Simulation summary

## double perovskite Cs2CuBiCl6
PBE+D3 results
remark: without LO-TO splitting
top optical phonon: 251 cm⁻¹

## TlCl in Fm-3m
DFT-PBE results
remark: without LO-TO splitting
top optical phonon: 60 cm⁻¹
experiment: TlCl (CsCl type, Pm-3m): zone-centre TO phonon 63.7 cm⁻¹

## LiVO2 in #166, -3% axial strain along [0001] at fixed cross-section
PET-OMAD-S (machine-learned potential) results
remark: without LO-TO splitting
top optical phonon: 623 cm⁻¹

## LaFeSi in #129, +1% axial strain along [110] at fixed cross-section
MACE-MPA-0 (machine-learned potential) results
remark: without LO-TO splitting
top optical phonon: 335 cm⁻¹

## Cd2SbTaAs4 in #25
PET-OMAD-S+D3(BJ) (machine-learned potential) results
remark: without LO-TO splitting
top optical phonon: 275 cm⁻¹

## CsCl-type AgLa in Pm-3m, +2% biaxial strain in the (001) plane, other dimensions held
DFT-PBE results
remark: without LO-TO splitting
top optical phonon: 85 cm⁻¹

## TiSiC2 in #115
PET-OMat-S (machine-learned potential) results
remark: without LO-TO splitting
top optical phonon: 733 cm⁻¹

## hcp Rh in #194, +2.4% axial strain along [11-20] at fixed cross-section
GFN1-xTB (tight binding) results
remark: without LO-TO splitting
top optical phonon: 170 cm⁻¹

## W4CoNi in #166
EAM (force field) results
remark: doubtful: it relaxed to a cell whose proportions differ from the given one's by over 8%; without LO-TO splitting
top optical phonon: 261 cm⁻¹

## Al4PAs3 in #8, biaxially strained by -2.25% in the (001) plane, cell otherwise fixed
DFT-PBEsol results
remark: without LO-TO splitting
top optical phonon: 430 cm⁻¹

## SnBiSbTe4, 2D form, both in-plane lattice constants changed by -1.5%
DFT-PBEsol results
remark: without LO-TO splitting
top optical phonon: 171 cm⁻¹

## PtH4 in I41md, -1% biaxial strain in the (001) plane
DFT-PBEsol results
remark: without LO-TO splitting
top optical phonon: 2291 cm⁻¹